Simulation summary

VKCl4 (I41/amd); r2SCAN+U+rVV10; electron effective mass: 4.60 m_0